Computed values

Formula & System & Functional & Remark & Result \\
\hline
amorphous InGaZnO4 & In atom (with a share of the trapped electrons; neighbours O at 2.11, 2.16 and 2.34 Å; nearest metal Ga at 2.62 Å; 1.58 Å from the defect) at an O vacancy (charge 0; the missing O was bonded to 1 In, 1 Ga and 1 Zn; nearest metals In at 1.6 Å, Ga at 1.6 Å, Zn at 2.7 Å, Zn at 3.1 Å and Ga at 3.4 Å) & LAK ΔSCF on r²SCAN geometries & not checked against measurements; a learned potential made the glass & indium 3d core-level binding energy minus its mean value in the film without defects -0.15 eV \\
elementary step cyclo[C(CCO)CCHCHCH]* → cyclo[C(C)CCHCHCH]* + CO* over Rh(211) & - & rev-vdW-DF2 & this method missed its lab check & E$_a$ from the adsorbed reactant 0.37 eV \\